Calculated properties

1. (100) Hf2Ni2Ga surface (space group No. 127), 10.3 Å slab: r2SCAN calculated band gap 0.00 eV
2. (110) TiW surface (space group No. 67), 5.1 Å slab: PET-OMAD-S (machine-learned potential) surface formation energy 2.77 J/m^2